Computed values

Q: What does PBEsol+D3(BJ) give for Mg₂ZnAl₃Sb₃Te₃ [Cm] (remark: doubtful: it includes the strain energy of another functional's geometry)?
A: The mixing energy relative to ZnAlSbTe and MgAlSbTe in the R3m structure is 2.558 meV/atom.